{"formula": "YIrAl4Ge2", "sg": "R-3m", "xc": "r2SCAN meta-GGA", "V/N [Å³/atom]": 19.2}